Calculations on triclinic Ga2Ag2SSe3 (P1, no. 1) with DFT (PBEsol) yield a computed energy band gap of 0.48 eV.
Calculations on tetragonal Hf5S4 (I4/m, no. 87) with PET-OMat-S (machine-learned potential) yield a stiffness matrix element C44 of 66.02 GPa, a Poisson's ratio (Voigt–Reuss–Hill average) of 0.271, a longitudinal sound speed in the polycrystalline material of 4.254 km/s, an aggregate shear-wave velocity VS of 2.383 km/s and a Debye characteristic temperature from elastic data of 293.8 K.
With r2SCANh, we obtain for triclinic Sn2Mg2SbPAs2 (P1, no. 1) a computed energy band gap of 1.34 eV.
With r2SCAN+D3(BJ), we obtain for C2CdN2Se2 (P21/c) an atomic volume of 20.1 Å^3/atom.
With MACE-MPA-0 (machine-learned potential), we obtain for monoclinic Cd5SnSe5Te (P2/m, no. 10) (under an applied pressure of 3 GPa) an atomic volume of 23.9 Å^3/atom.
With DFT (PBEsol), we obtain for tetragonal AlIn2Mn5 (I4/mmm, no. 139) an E_form of 0.14 eV/atom.
Calculations on Ti4SnSiC2 (P-6m2) with MS-PBEl yield an average DOS within approximately ±0.2 eV of the Fermi level of 0.397 states/eV per atom.
With DFT (PBEsol), we obtain for monoclinic GaAlTa16 (C2/m, no. 12) (under an applied pressure of 2.5 GPa) an atomic volume of 17.2 Å^3/atom.
With DFT (PBEsol), we obtain for triclinic CoFeSr6C8 (P-1, no. 2) an E_form of 0.03 eV/atom.
Calculations on monoclinic Mn2RhIr5Zr8 (Cm, no. 8) with DFT (PBEsol) yield a magnetic moment of 0.29 μB/atom.
Calculations on trigonal TaHf4Se5Te5 (P3m1, no. 156) with r2SCAN+rVV10 yield an E_form of -1.11 eV/atom.
With PET-OMAD-S (machine-learned potential), we obtain for orthorhombic MoReVNbB4 (Amm2, no. 38) (-0.5% (100) biaxial strain) a ΔE vs. the undeformed cell of 0.790 meV/atom and an average of the two in-plane principal stresses (tension taken as positive) of -2.521 GPa.